copper (Cu) (Fm-3m), Ag_Cu-O_i pair, 108-site supercell, pair separation 3.01 Å, 3 common host neighbors, O coordinated by 6 Cu by RPBE on rescaled r²SCAN geometries (remark: not checked against measurements) => pair binding energy (positive when binding is favorable) 0.105 eV